First-principles data

When LiCu2Bi8As (space group P3m1) is calculated with rev-vdW-DF2, the computed bandgap energy is 0.0 eV.